Computed values

amorphous HfO2 with 6.7 F per nm², MoO2Cl2 adsorbed on a full inhibitor layer of butanethiol (bound by BuSH + F* → C4H9S* + HF; 4.2 per nm²), 1.19 nm² cell by r2SCAN+rVV10 (remark: one patch of a glass that a learned potential made; the slab has a lower form) → nearest-neighbour distance from the molecule's Mo to inhibitor S 2.53 angstrom, closest Cl···Hf contact, Cl of the molecule to Hf of the surface 2.77 angstrom, Δz of the precursor's Mo from the undisturbed layer's top heavy atom, positive above it -2.1 angstrom, adsorbate net charge from Bader analysis -0.32 e
Si(100)-(2×1):NH2,H (one pair per dimer, NH2 confined to one side of the dimer row), tricarbonyl(trimethylenemethane)ruthenium adsorbed, 1.18 nm² cell, gas at 10 Pa by transition-state theory on HSE06-D3(BJ)//r2SCAN+rVV10 (remark: not checked against measurements) → log10 of the equilibrium site occupancy (fraction of sites) by the intact molecule at 250 °C, neglecting reactions -8.3
bare (100) face of copper, RuO4 adsorbed, 1.01 nm² cell by transition-state theory on r2SCAN+rVV10 → activation energy for molecular desorption from the Arrhenius equation at 250 °C 3.61 eV, log₁₀ of the Arrhenius prefactor for desorption of the intact molecule, in s⁻¹, at 250 °C 16.1, 150 °C rate constant for desorption as the intact molecule, as log10(k/s⁻¹) -26.9, 250 °C rate constant for desorption as the intact molecule, as log10(k/s⁻¹) -18.7, 350 °C rate constant for desorption as the intact molecule, as log10(k/s⁻¹) -13.1, 450 °C rate constant for desorption as the intact molecule, as log10(k/s⁻¹) -9.1
(101) surface of α-cristobalite SiO2 at a coverage of 4.9 NH2 nm⁻², reaction N-H* + Ru(tmm)(CO)3 → N-Ru(CO)3(tmm·H)* (Ru(tmm)(CO)3 = tricarbonyl(trimethylenemethane)ruthenium), 1.63 nm² cell, gas at 10 Pa by transition-state theory on HSE06-D3(BJ)//r2SCAN+rVV10 (remark: r2SCAN+rVV10 missed its lab check on sticking probabilities; a lower path may exist; the slab has a lower form; the surface is metastable, as it has a lower form; with estimated vibrations) → k_B T² d ln k/dT for the reaction from the adsorbed state at 250 °C 1.18 eV, log10 of the first-order rate constant for reaction of the adsorbed species, in s⁻¹, at 250 °C 1.0, common logarithm of the rate coefficient for the reverse process (per second) at 250 °C 4.9, log10 of the site-normalized forward reaction rate in s⁻¹ at 250 °C, treating the reaction as irreversible -7.0
amorphous MoO3 with 4.1 OH per nm² (a model of molybdenum's native oxide), carrying the product of Ru(PhEt)(Et-chd) → Ru(PhEt)* + Et-chd, H2 adsorbed, 1.46 nm² cell by r2SCAN+rVV10 (remark: a structure isn't fully relaxed; includes a rearrangement of the surface; its electronic state is in doubt; one patch of a glass that a learned potential made; the precursor's own reaction is doubtful) → change in surface dipole moment per simulation cell upon adsorption (positive when its positive end faces outward) -0.20 e Å, zero-point correction to the adsorption energy, ΔE_ZPE 0.19 eV, harmonic-limit adsorption entropy at 250 °C, 1 bar -135 J/(mol K)
bare TiN(100) surface, reaction C2H5O* → C2H4O + H* at a full inhibitor layer of ethanol (bound by EtOH → C2H5O* + ½ H2; 6.7 per nm²), 1.78 nm² cell by transition-state theory on optB88-vdW//r2SCAN+rVV10 (remark: r2SCAN+rVV10 missed its lab check on layers' densities and losses; a structure isn't fully relaxed; an approximate top, which may be no true saddle; other bonds change too; the reference surface relaxed to a lower form; the saddle may be that of another motion; with estimated vibrations) → log10(net TOF / s⁻¹) at 150 °C, without competing reactions -18.8, log10(net TOF / s⁻¹) at 250 °C, without competing reactions -12.7, log10(net TOF / s⁻¹) at 350 °C, without competing reactions -8.5, log10(net TOF / s⁻¹) at 450 °C, without competing reactions -5.4
wurtzite CoO(0001) with 5.7 bridging OH per nm² (a model of cobalt's native oxide), reaction Ru(tmm)(CO)3 → C7H5O3Ru* + H* (by C-H scission, and then H2O leaves to the gas; Ru(tmm)(CO)3 = tricarbonyl(trimethylenemethane)ruthenium) at a full inhibitor layer of aniline (bound by aniline + OH* → C6H6N* + H2O; 3.6 per nm²), less one molecule per cell,, 1.40 nm² cell, gas at 10 Pa by transition-state theory on r2SCAN+rVV10 (remark: not checked against measurements; other bonds change too; with estimated vibrations) → −k_B d ln k_des/d(1/T) of the gaseous product at 250 °C 0.61 eV, log₁₀ of the Arrhenius prefactor for desorption of the gaseous reaction product, in s⁻¹, at 250 °C 16.8, log10 of the rate coefficient for desorption of the gaseous product in s⁻¹ at 250 °C 10.9
amorphous Al2O3 with 7.2 OH per nm², reaction [C6H5N]H* + MoO2(acac)2 → [C6H5N]MoO2(acac)* + Hacac (MoO2(acac)2 = bis(acetylacetonato)dioxomolybdenum) at a full inhibitor layer of aniline (bound by aniline + OH* → C6H6N* + H2O; 4.5 per nm²), 1.11 nm² cell, gas at 10 Pa by transition-state theory on HSE06-D3(BJ)//r2SCAN+rVV10 (remark: not checked against measurements; crowded by its periodic images; from a constrained structure, not a true saddle; one patch of a glass that a learned potential made; the slab has a lower form; with estimated vibrations) → k_B T² d ln k/dT for the reaction from the adsorbed state at 250 °C 4.73 eV, log10 of the first-order rate constant for reaction of the adsorbed species, in s⁻¹, at 250 °C -35.4